At the r²SCAN + Landauer transport level, the (43-74) twin boundary in hcp Ru (remark: this method missed its lab check; a lower structure may exist) shows an AR of 0.560 fΩ m², a R̄ of 47.0 % and an areal Landauer conductance of 0.8391 ×10¹⁵ S/m².

According to LAK + Landauer transport, the bcc Mo(110) / 6 atomic planes of O-terminated monoclinic MoO2(010) / bcc Mo(110) junction (listed from the bottom up, matched at 12:3:12 surface cells, strained by up to 2.8%, each crystal's close-packed rows turned from the last one's by 12° then 12°) (remark: the same calculation in r2SCAN missed its lab check on sharp joins of pure metals; an idealized interface; a layer is distorted or partly rebuilt; a lower structure may exist) has an AR of 3.49 fΩ m², a R̄ of 79.8 % and an areal Landauer conductance of 0.2289 ×10¹⁵ S/m².

At the PBEsol + Landauer transport level, the MnP-type NiSi(010) / about 5 Å of melt-quenched TiN / MnP-type NiSi(010) junction (the lowest in energy of 3 small samples, listed from the bottom up, close-packed rows parallel) (remark: the same calculation in r2SCAN missed its lab check on sharp joins of pure metals; a learned potential made the glass; the film has reacted with the leads) shows an AR of 4.06 fΩ m², a R̄ of 70.0 % and an areal Landauer conductance of 0.1726 ×10¹⁵ S/m².

According to PBEsol + Landauer transport, the Mo2N (fcc metal with ordered N in half of its octahedral holes)(001) / fcc Cu(111) junction (listed from the bottom up, matched at 3:10 surface cells, strained by up to 1.5%, each crystal's close-packed rows turned from the last one's by 14°) (remark: the same calculation in r2SCAN missed its lab check on sharp joins of pure metals; an idealized interface; may not be converged) has an AR of 2.46 fΩ m², an average electron backscattering probability at the interface for incidence from the lower Mo2N of 65.6 %, an average electron reflection coefficient, incident from the top Cu of 74.6 % and an areal Landauer conductance of 0.2845 ×10¹⁵ S/m².

At the LAK + Landauer transport level, IrAl (CsCl prototype) with Al-for-Ir substitution at the asymmetric (3 -4 0)/(2 -11 10) CSL boundary (Σ75, 52.2°) (lowest arrangement found, 1.49 antisite atoms per nm²) (remark: the same calculation in r2SCAN missed its lab check on pure metals' clean boundaries; may not be converged) shows an AR of 10.8 fΩ m², a R̄ of 75.2 % and an areal Landauer conductance of 0.06965 ×10¹⁵ S/m².

At the r²SCAN + Landauer transport level, the CsCl-type IrAl(110) / about 10 Å of melt-quenched TaN / CsCl-type IrAl(110) junction (mean of 3 small samples, listed from the bottom up, close-packed rows parallel) (remark: this method missed its lab check on sharp joins of pure metals; a learned potential made the glass) shows an AR of 18.4 fΩ m².

According to PBEsol + Landauer transport, the Σ41 (443)[1-10] symmetric tilt grain boundary in CsCl-type RuAl (remark: the same calculation in r2SCAN missed its lab check on pure metals' clean boundaries) has an AR of 1.25 fΩ m², a R̄ of 63.4 % and an areal Landauer conductance of 0.5069 ×10¹⁵ S/m².

According to LAK + Landauer transport, the bcc Mo(110) / Ca-terminated CrB-type CaSi(010) junction (listed from the bottom up, matched at 15:6 surface cells, strained by up to 0.5%, each crystal's close-packed rows turned from the last one's by 19°) (remark: the same calculation in r2SCAN missed its lab check on sharp joins of pure metals; an idealized interface; may not be converged; sensitive to the cell, as the crystal has few channels; a lower structure may exist) has an AR of 11.9 fΩ m², an average electron reflection coefficient, incident from the bottom Mo of 94.2 %, a mean backscattering probability for electrons from the upper CaSi of 55.6 % and an areal Landauer conductance of 0.06322 ×10¹⁵ S/m².

According to LAK + Landauer transport, the CsCl-type NiAl(110) / C54 TiSi2(001) junction (listed from the bottom up, matched at 8:5 surface cells, strained by up to 1.9%, each crystal's close-packed rows turned from the last one's by 24°, with a the shortest axis and c the longest) (remark: the same calculation in r2SCAN missed its lab check on sharp joins of pure metals; an idealized interface) has an AR of 2.72 fΩ m², an average electron backscattering probability at the interface for incidence from the lower NiAl of 76.0 %, a mean backscattering probability for electrons from the upper TiSi2 of 55.8 % and an areal Landauer conductance of 0.2427 ×10¹⁵ S/m².

According to PBEsol + Landauer transport, the (11-22) twin–matrix interface in MoP (structure type WC) (remark: the same calculation in r2SCAN missed its lab check on pure metals' clean boundaries) has an AR of 2.00 fΩ m², a R̄ of 58.8 % and an areal Landauer conductance of 0.2942 ×10¹⁵ S/m².

At the PBEsol + Landauer transport level, the fcc Al(111) / one sheet of graphene / fcc Al(111) junction (listed from the bottom up, matched at 3:4:3 surface cells, strained by up to 0.2%, each crystal's close-packed rows turned from the last one's by 30° then 30°, the two leads twinned, taking the sheet's zigzag rows) (remark: the same calculation in r2SCAN missed its lab check on sharp joins of pure metals; an idealized interface) shows an AR of 43.4 fΩ m², a R̄ of 98.4 % and an areal Landauer conductance of 0.02269 ×10¹⁵ S/m².

At the PBEsol + Landauer transport level, the asymmetric 35.4° grain boundary (1 -4 1)/(-11 -4 5) (Σ27) in fcc Rh (remark: the same calculation in r2SCAN missed its lab check) shows an AR of 0.456 fΩ m², a 1 − T̄ for electrons incident from the (1 -4 1) grain (T̄ = mean transmission probability) of 51.8 %, a 1 − T̄ for electrons incident from the (-11 -4 5) grain (T̄ = mean transmission probability) of 51.4 % and an areal Landauer conductance of 1.132 ×10¹⁵ S/m².